Calculated properties

Crystal; Space group; Functional; Remark; Result; experiment
NaMoO3F; Pnma; HSE06, of the electrons alone, at long wavelengths; -; "birefringence 0.262; optical refractive index 1.718"; -
LaHgI5; C2/m; a calculation of effective masses (r2SCAN on HSE06+D3's structure, without spin-orbit coupling); -; abs(E_v↑ − E_v↓) 0.00 eV; -
TiIrSi; Pnma; isotropic Eliashberg theory in PBEsol; -; isotropic Eliashberg T_c 5.4 K; -
HgTaS2; P-6m2; r2SCAN, from the optical spectrum; -; ω_p,intra 3.22 eV; -
Re3BeAlSi4; C2; LDA; -; "TDDFT absorption depth at 30.4 nm 77.9 nm; TDDFT absorption depth at 58.4 nm 10.8 nm; reflectance at a wavelength of 30.4 nm from time-dependent density functional theory 0.33 %; reflectance at a wavelength of 58.4 nm from time-dependent density functional theory 41.4 %"; -
InP3; R-3m; PBEsol; -; "λ⟨ω²⟩ 193 meV²; logarithmic average phonon frequency ω_log 20.4 meV"; -
CaCd(SeCN)4; I-4; r2SCAN; -; net magnetic moment μ 0.00 Bohr magnetons per atom; -
PaPS; P2_1/c; r2SCAN+rVV10; -; V/N 23.8 A^3/atom; -
SbSeI; Pnma; r2SCAN+rVV10; -; "density ρ 5.67 g cm⁻³; formation energy ΔE_cp relative to the most competing phases -42 meV per atom; cohesive energy (E_coh) 2.68 eV per atom"; density 5.88 g/cm³ (298 K, X-ray)
Ba2HgAs2; Pmm2; r2SCAN+rVV10; -; formation energy from the elements -1.03 eV per atom; -
γ-Mg2GeO4; -; a calculation of effective masses (r2SCAN on HSE06's structure, without spin-orbit coupling); -; "hole effective mass in the lightest direction 2.55 m₀; hole effective mass in the heaviest direction 2.55 m₀; energy separation between the highest and second-highest valence bands at the VBM k-point 0.00 eV; smallest vertical gap to the next band up among states near the conduction band edge 1.47 eV; minimum energy spacing between the highest and second-highest valence bands near the band edge 0.00 eV; energy of the lowest opposite-spin conduction state above the conduction band minimum 0.00 eV"; -
In4Te4SeS; Pc; r2SCAN+rVV10; -; computed band-gap energy 1.39 eV; -
Ba3In2N4; C2/c; r2SCAN; without LO-TO splitting; highest optical phonon frequency at Γ 542 cm-1; -
KAsS2; Cc; r2SCAN+rVV10; -; bulk modulus 12 GPa; -
PdSiSe; P2_13; r2SCAN+rVV10; -; static dielectric constant κ 31.0; -
Li2CdSiS4; Pmn21; r2SCAN+rVV10; -; formation energy from the elements -1.14 eV per atom; -